When MnZnS2 (space group P3m1) is calculated with PBEsol (remark: not the ground state), the net moment is 1.2 μB/atom.